compound & system & theory & remark & ¹⁷O quadrupolar coupling constant C_Q [MHz] & quadrupolar asymmetry parameter η$_{Q}$ \\
\hline
melt-quenched amorphous InGaZnO$_{4}$ (quench rate 270 K/ps) & O atom (bonded to 1 In, 1 Ga and 2 Zn; 2.86 Å from the defect) at interstitial H (charge -1; as a hydroxyl; nearest metals In at 2.6 Å, In at 2.7 Å, Ga at 2.8 Å, In at 2.8 Å and In at 3.0 Å) & r2SCAN & such values missed their lab check; a learned potential made the glass; metals trap two of the electrons, and in HSE06 such forms are almost never as stable as charge +1; includes a lasting rearrangement of the glass & -3.19 & 0.44 \\